Simulation summary

DFT-PBEsol predicts that B1 calcium telluride (-1.2% equibiaxial strain in (001)) has a minimum optical phonon frequency ω_min at the Γ point (imaginary modes negative) of 155.8 cm^-1, an orientation-averaged phonon thermal conductivity at 300 K of 11.99 W/(m·K), a lattice thermal conductivity perpendicular to the c axis at 300 K of 13.00 W/(m·K), a lattice thermal conductivity κL along c at 300 K of 9.968 W/(m·K) and a mean phonon thermal conductivity κph at 300 K, excluding phonon-isotope scattering of 12.57 W/(m·K). DFT-PBEsol gives MgHg₃SSe₂Te (#8) a minimum optical phonon frequency ω_min at the Γ point (imaginary modes negative) of 23.59 cm^-1. PET-OMat-S (machine-learned potential) gives Zr4Mo4Al3Ga (Amm2) (+1.2% biaxial strain in the (001) plane) a minimum optical phonon frequency ω_min at the Γ point (imaginary modes negative) of 56.89 cm^-1. DFT (LDA) gives ScGaO₃ (#155) a mean atomic volume of 10 Å3/atom. DFT-PBEsol predicts that Ba₂Au₂Zn (#71) (constrained to the Ba₂Rh₂Zn lattice) has a room-temperature resistivity of 40 μΩ cm. DFT-r2SCAN predicts that rock-salt lead selenide (under 6 GPa pressure) has a calculated Eg (direct) of 0.314 eV. In the lab, PbSe (rocksalt, Fm-3m) at ambient pressure shows a smallest direct gap of 0.29 eV (300 K, direct). DFT-r2SCAN predicts that V2TaIr (P42/mmc) has a theoretical density of 13.34 g/cm^3, a ⟨dNN⟩ of 2.508 Å, a lattice parameter a of 4.857 Å, a lattice parameter c of 5.014 Å and an average V-site bond length (14 nearest neighbors) of 2.854 Å. N12 gives NbMnTe₄ (#10) a DOS within ~0.2 eV of EF of 0.743 states/eV per atom, a spin polarization near the Fermi level of 0.60 % and a largest on-site spin moment of 3.145 Bohr magnetons. vdW-DF-cx gives SrCaAlNbO₆ (#216) a transverse sound velocity vt of the polycrystalline aggregate of 4.886 km s⁻¹ and a θD from elastic constants of 711.7 K. SOGGA gives Hg₂Be₄S₃Se₃ (#156) a me* of 0.20 mₑ. DFT-PBEsol predicts that BeCdSi₂P₄ (#82) has a mean atomic volume of 19 Å3/atom. DFT-HSE06 predicts that Sc2ZrZn3 (P4/mmm) has a DOS within ~0.2 eV of EF of 0.517 states/eV per atom. DFT (LDA) predicts that Pt₃NbSe₂Te₆ (#156) has a mean atomic volume of 23 Å3/atom. mBEEF gives CrMo₂Ir₆Zn₃ (#65) a DOS within ~0.4 eV of EF of 0.542 states/eV per atom. DFT-r2SCAN predicts that Mg₂GaAsN₄ (#31) has a theoretical density of 4.396 g/cm^3, a ⟨dNN⟩ of 1.877 Å, a lattice parameter a of 6.317 Å, a b lattice parameter of 5.747 Å, a lattice parameter c of 5.189 Å and a mean As–neighbor distance (4 nearest neighbors) of 1.807 Å. PET-MAD-S 1.6 (machine-learned potential) gives Pb3Ge2S3Se2 (R3m) a formation energy from the elements of -0.5 eV per atom. DFT-r2SCAN gives Ga₃P₂As (#119) a lattice parameter a of 3.905 Å, a lattice parameter c of 16.55 Å, a theoretical density of 4.554 g/cm^3, a ⟨dNN⟩ of 2.381 Å, a shortest As nearest-neighbour distance of 2.428 Å and a maximum distance from As to its first-shell neighbors of 2.428 Å. DFT-HSE06 gives MgAl2O4 spinel (Fd-3m) (-0.8% biaxial strain in the (111) plane) a calculated Eg (direct) of 7.312 eV. r2SCAN+D3(BJ)-ATM gives Hf₂In₂N (#166) a calculated band gap of 0.0 eV. BLYP gives Ti₄Pd (#139) a calculated band gap of 0.0 eV. DFT-r2SCAN predicts that MgBeGeSiAs₄ (#82) has a directionally averaged hole effective mass (harmonic mean) of 0.244 mₑ. BLYP gives HfSi₅C₆ (#146) (+3% equibiaxial strain in (0001)) a calculated Eg (direct) of 2.322 eV. DFT-r2SCAN predicts that Al₄GeO₈ (#12) (uniaxial strain ∥ [100]: -2%) has a calculated band gap of 4.8 eV. DFT-r2SCAN predicts that La2Ni8PtSi (Immm) has a minimum optical phonon frequency ω_min at the Γ point (imaginary modes negative) of 66.09 cm^-1.